{"formula": "barium molybdenum oxide (BaMoO3)", "sg": "P63/mmc, No. 194", "case": "V_Ba[0] defect (site 1 of 2), 40-atom cell, chemical potentials of the pure elements", "xc": "optPBE-vdW", "remark": "doubtful: it includes the strain energy of another functional's geometry", "formation energy [eV]": 4.82}
{"formula": "Y6Ge3Se2Te", "sg": "C2/m", "case": "neutral Y vacancy (next to 3 Ge, 2 Se and 1 Te), 36-atom cell, from the pure elements", "xc": "DFT-LDA", "remark": "doubtful: it includes the strain energy of another functional's geometry", "formation energy [eV]": 4.86}
{"formula": "scandium iridium chromium oxide (Sc2IrCrO8)", "sg": "Cmmm, No. 65", "xc": "r²SCAN+SOC", "DOS within ~0.4 eV of E_F [states/eV per atom]": 0.316, "maximum site-projected spin moment [μ_B]": 1.719, "largest orbital moment magnitude on any atom [μ_B]": 0.113}
{"formula": "Ti6BP2", "sg": "P-62m, No. 189", "xc": "r²SCAN+D3(BJ)-ATM", "DOS within ~0.4 eV of E_F [states/eV per atom]": 0.411}
{"formula": "barium carbonate (BaCO3)", "sg": "Ama2, No. 40", "case": "K_Ba defect, dopant: K, 25%", "xc": "MS1", "total spin magnetic moment of the cell [μ_B]": 1, "maximum site-projected spin moment [μ_B]": 0.095}
{"formula": "yttrium copper silicide (YCuSi)", "sg": "P-6m2, No. 187", "case": "V_Si[0] defect, 36-atom cell, chemical potentials of the pure elements", "xc": "BEEF-vdW", "remark": "doubtful: it includes the strain energy of another functional's geometry", "formation energy [eV]": 2.11}
{"formula": "Ti5Ni3 intermetallic", "sg": "P4/mmm, No. 123", "case": "(110) slab, d_slab = 4.2 Å", "xc": "r²SCAN+rVV10", "computed bandgap energy [eV]": 0.00}
{"formula": "tungsten molybdenum carbide (W4Mo3C7)", "sg": "P-6m2, No. 187", "case": "Hf_W defect (site 2 of 2), dopant: Hf, 25%", "xc": "DFT (r2SCAN)", "DOS within ~0.4 eV of E_F [states/eV per atom]": 0.301}
{"formula": "VCoPt2", "sg": "P4/mmm", "case": "Fe substituting for Co, 1 in 8", "xc": "DFT (PBEsol)", "remark": "doubtful", "energy of substitution [eV]": -0.75}
{"formula": "Ba3In5 intermetallic", "sg": "P63/mmc, No. 194", "case": "Pb_In defect (3-fold site), 1/20 substitution", "xc": "hybrid DFT (HSE06)", "DOS within ~0.4 eV of E_F [states/eV per atom]": 0.404}
{"formula": "α-sodium vanadium trioxide(001) slab", "sg": "C2/c, No. 15", "case": "d_slab = 11.1 Å", "xc": "hybrid DFT (HSE06)", "nearest-neighbor distance averaged over all atoms [Å]": 1.796, "film thickness t from the outermost nuclear positions [Å]": 9.863, "minimum interatomic distance [Å]": 1.606}
{"formula": "silver zinc fluoride (Ag3Zn2F8)", "sg": "C2/m, No. 12", "case": "(110) slab, d_slab = 11.1 Å", "xc": "WC", "E_vac − E_CBM [eV]": 6.88}